Computed values

| Compound | Functional | Remark | Result |
|---|---|---|---|
| one Ar atom on free-standing monolayer 1H-MoSe2 with O in place of one Se of the upper face | rev-vdW-DF2 on r2SCAN+rVV10 geometries | r2SCAN+rVV10 missed its lab check on the few such cases measured; bonds of the sheet break open; new bonds form within the sheet; partly strain, at r2SCAN+rVV10's lattice constant | permeation transition-state energy relative to the gas phase 8.34 eV |
| one He atom on free-standing monolayer 1H-WS2 with a vacancy of one W and three of its S neighbours (cut from the upper face) | rev-vdW-DF2 on r2SCAN+rVV10 geometries | r2SCAN+rVV10 missed its lab check on the few such cases measured; the defect has reconstructed, with an atom moved to another site; partly strain, at r2SCAN+rVV10's lattice constant | permeation transition-state energy relative to the gas phase 1.88 eV; activation energy E_a for passing through the sheet, starting from the upper-side physisorption well 1.91 eV |